compound; symmetry; system; functional; remark; result
MoSTe; -; P_{S} in a sheet, doped with 14.3% phosphorus; revPBE; doubtful: the moment doesn't fit the electron count, so bands are partly filled on this k-mesh; "net spin moment of the cell 0.857 μB; largest spin moment on one atom 0.293 μB"
ScCu₂InO₄; C2/m, monoclinic; N_{O} (site 1 of 2), at a (001) biaxial strain of -0.75% (ordered structure's axes), site fraction 1/16; r2SCAN meta-GGA; -; "net spin moment of the cell 1 μB; largest spin moment on one atom 0.178 μB"
Sc2InN3; Immm; neutral Sc vacancy, 30-atom cell; DFT (PBE); doubtful: the moment doesn't fit the electron count, so bands are partly filled on this k-mesh; "net spin moment of the cell 1.549 μB; largest spin moment on one atom 0.182 μB"
ordered In₁.₅Al₀.₅O₃; R3, rhombohedral; Hg_{In} (site 3 of 3), site fraction 1/12; BLYP; -; "net spin moment of the cell 0.999 μB; largest spin moment on one atom 0.116 μB"
CsSr₂AsCl₂; P-6m2, hexagonal; Va_{As} (q = 0), supercell size: 24 atoms; HSE06 hybrid DFT; doubtful: the k-mesh, or the interpolation on it, may be too coarse; "net spin moment of the cell 0.500 μB; largest spin moment on one atom 0.017 μB"
CdMgBr2I2; Pmm2; Te substituting for Br (next to 2 Cd), 12.5% Te; PBE+D3(BJ); -; "net spin moment of the cell 1.003 μB; largest spin moment on one atom 0.423 μB"
Cu₄InGa₃O₈; C2/m, monoclinic; Va_{Ga} (q = 0) (site 1 of 2), supercell size: 32 atoms; DFT-LDA; doubtful; net spin moment of the cell 3 μB
CaCl₂ (calcium chloride); R-3m, rhombohedral; S_{Cl}, site fraction 1/32; DFT-LDA; -; "net spin moment of the cell 0.999 μB; largest spin moment on one atom 0.423 μB"
GeSiO4; Cc; Al substituting for Si, 25% Al; r2SCAN meta-GGA; -; "net spin moment of the cell 1 μB; largest spin moment on one atom 0.192 μB"
ZnInAlO₄; Imma, orthorhombic; Cd_{In}, site fraction 1/4; DFT (PBEsol); -; "net spin moment of the cell 1 μB; largest spin moment on one atom 0.133 μB"
Li4H3ZnN3; Imm2; C substituting for N (site 1 of 2), 16.7% C; r2SCAN meta-GGA; -; "net spin moment of the cell 1 μB; largest spin moment on one atom 0.150 μB"
K₂TiF₆ (potassium hexafluorotitanate); P-3m1, trigonal; Va_{F} (q = 0), supercell size: 27 atoms; r2SCAN meta-GGA; -; "net spin moment of the cell 1 μB; largest spin moment on one atom 0.383 μB"